First-principles data

[r2SCAN meta-GGA] MoSi2 (moly disilicide) [I4/mmm], interstitial boron diffusion, at the highest saddle for diffusion along [001], B next to 6 Si and 2 Mo: vibrational energy ħω of B in the fixed host (lower of two modes across the path) = 85 meV, vibrational energy ħω of B in the fixed host (higher of two modes across the path) = 91 meV